- Al<sub>2</sub>Ni<sub>4</sub>TiSc [P4/mmm, tetragonal], In<sub>Al</sub> (14-fold site), 1 in 8: SevenNet-0 (machine-learned potential) substitution energy 0.51 eV
- Ti3AuN [Cmcm], P substituting for N, 1 in 6: SevenNet-l3i5 (machine-learned potential) substitution energy 2.06 eV
- ZnAgBa<sub>4</sub> [P4/mmm, tetragonal], Cd<sub>Zn</sub>, 1 in 4: PET-OMat-S (machine-learned potential) substitution energy -0.25 eV
- cubic titanium trialuminide, Sn<sub>Ti</sub>, 1 in 8: HSE substitution energy 3.52 eV
- SnAuScS<sub>2</sub>Se [Cmcm, orthorhombic], Cl<sub>Se</sub>, 1 in 6: HSE (remark: doubtful) substitution energy -0.03 eV
- Cr<sub>5</sub>S<sub>8</sub> [C2/m, monoclinic], Se<sub>S</sub> (site 2 of 3), 1 in 16: HSE (remark: not the ground state) substitution energy 0.24 eV
- Ag<sub>2</sub>Au<sub>9</sub>Sr<sub>3</sub> [C2/m, monoclinic], Ga<sub>Au</sub> (8-fold site), 1 in 18: r²SCAN substitution energy -0.06 eV
- Ga<sub>5</sub>Co [I4/mcm, tetragonal], Al<sub>Ga</sub> (2-fold site), 1 in 20: HSE substitution energy -0.21 eV
- Cu<sub>2</sub>LiSbSe<sub>4</sub> [I-42m, tetragonal], Mg<sub>Sb</sub>, 1 in 4: r²SCAN substitution energy -0.98 eV
- ordered Ge<sub>2.5</sub>Si<sub>4.5</sub>C [Pmm2, orthorhombic], Ga<sub>Ge</sub> (next to 1 C), 1 in 20: GGA-PBEsol substitution energy 0.20 eV
- Tl<sub>3</sub>Cs<sub>2</sub>Br<sub>5</sub> [C2/m, monoclinic], Pb<sub>Tl</sub> (6-fold site), 1 in 9: AM05 substitution energy 1.74 eV
- AgNCO [P2<sub>1</sub>/m, monoclinic], Ta<sub>Ag</sub>, 1 in 8: r²SCAN (remark: doubtful: it includes the strain energy of another functional's geometry) substitution energy 2.34 eV